sodium zinc nickel fluoride Na2ZnNiF6 (P21/c, monoclinic) by HSE -> maximum magnitude of the atomic-sphere moment μ(Ni) 1.76 μ_B
C30H26N12S2 (P-1, triclinic) by r2SCAN+rVV10 -> number of electrons in occupied 3p states per S atom 4.4, sulfur 3p band centre (filled states only, valence band top at zero) -1.36 eV
Eu2Rh3Ga9 intermetallic (Cmcm, orthorhombic) by r²SCAN -> minimum Rh–Ga interatomic distance 2.59 Å, minimum Eu–Ga interatomic distance 3.07 Å
Cu2AuAl2 intermetallic (C2/m, monoclinic) by r²SCAN -> DOS at EF with SOC 0.20 per eV per atom
potassium silver chloride KAgCl2 (Cmcm, orthorhombic) by r2SCAN+rVV10 -> electron effective mass along [100] 0.41 mₑ, electron effective mass me* along the c direction 0.44 mₑ, effective electron mass in the b direction 0.47 mₑ
MnFeNiSn intermetallic (F-43m, cubic) by r²SCAN -> elastic constant C11 199 GPa, elastic constant C12 116 GPa, elastic constant C44 102 GPa
LaMgCu2Ga2 intermetallic (P-3m1, trigonal) by r²SCAN -> elastic constant C11 160 GPa, elastic constant C12 59.6 GPa, elastic constant C13 43.9 GPa, elastic constant C33 131 GPa, elastic constant C44 42.4 GPa, elastic constant C14 10.9 GPa
CoNi2Pt8 intermetallic (C2/m, monoclinic) by r²SCAN -> magnitude of ms(Co) with SOC 2.26 μ_B, magnitude of ms(Ni) with SOC 1.01 μ_B, magnitude of ms(Pt) with SOC 0.30 μ_B, total ms (with SOC) 6.38 μB per formula unit